When MgTi₂C (space group R3m, no. 160) is calculated with DFT-r2SCAN, the volume is 15.5 Å³/atom.
We ran DFT-HSE06 on Nb₂Sn₂S₇Se (space group P3m1, no. 156) and found that its theoretical band gap is 0.00 eV.